DFT results

[LDA] CrRuFe2 (space group P4/mmm) (remark: doubtful): net spin moment = 0.33 μB/atom